Computed values

optB88-vdW//rev-vdW-DF2 run on NH3 adsorbed on Ru(0001) precovered with 0.6 cymene per nm², 1.59 nm² cell, cymene: p-cymene (remark: the same calculation in rev-vdW-DF2 missed its lab check on clean surfaces; the clean surface's cell may differ in width) finished: change in adsorption energy relative to the clean surface (positive = weaker binding) = 0.15 eV
RPBE//rev-vdW-DF2 run on MoO2I adsorbed on Mo(110) with an C precoverage of 8.9 nm⁻², periodic surface cell of 1.12 square nanometres (remark: the same calculation in rev-vdW-DF2 missed its lab check on clean surfaces; the surface itself rearranges; the layer rearranges into a higher form than its reference, and a lower one may exist; a bond is so stretched that an adsorbate may be little more than its pieces; an adsorbed state may be short-lived; the layer has a lower arrangement that the search missed; may include a further rebuilding of the surface) finished: change in adsorption energy relative to the clean surface (positive = weaker binding) = -0.17 eV